Calculated properties

Calculations on a suspended 0.48 nm diameter [100]-oriented nanowire of AuAl2 (Fm-3m, No. 225) (wire stoichiometry Al4Au2, 6-atom 1D unit cell, alternative spin state, summed moment 0 μB/cell, max. local moment 0.01 μB) with r2SCAN (remark: not checked against measurements; very sensitive to the Fermi level; another spin state competes) yield a ballistic Landauer conductance normalised to wire cross-sectional area (axial current, 300 K) of 0.269 ×10¹⁵ S/m².